When a Zn atom (bonded to 6 O at 2.00 to 2.36 Å) in a-In-Zn-O (cation ratio In:Zn = 1:2) (sample 3, generated by quenching, no defect introduced) is calculated with DFT-r2SCAN (remark: such values missed their lab check; a learned potential made the glass; the sign means little, as η is near 1), the C_Q (e²qQ/h) of ⁶⁷Zn is 10.2 MHz and the EFG asymmetry parameter η is 0.95.

We ran HSE06 on r²SCAN geometries on a Ga atom (bonded to 4 O; 3.56 Å from the defect) at an O vacancy (charge 0; the missing O was bonded to 4 Ga; nearest metals Ga at 2.0 Å, Ga at 2.1 Å, Ga at 2.3 Å, Ga at 2.3 Å and Ga at 3.1 Å) in amorphous Ga2O3 (remark: such values missed their lab check; a learned potential made the glass) and found that its ⁷¹Ga quadrupolar coupling constant C_Q is 24.6 MHz.

We ran RPBE on r²SCAN geometries on the recoil ejection of MoCl5 from the surface of monolayer of MoS2, then modified (added Cl: 8.6 per nm²) (kick along the outward normal to the group MoCl5 as a whole, which has 1 Mo-S bond to the surface and whose Mo lies 1.66 Å below the highest atom, 1.40 nm² cell at 0 K) (remark: not checked against measurements) and found that its ΔE for removal of neutral MoCl$_5$ to infinity (all atoms frozen) is 0.70 eV.

When the gas-phase dissociation LaH(tBu)2 → LaH(tBu) + tBu is calculated with r²SCAN-D4//ωB97X-D3(BJ) (remark: not checked against measurements), the bond dissociation energy D_0 is 2.19 eV.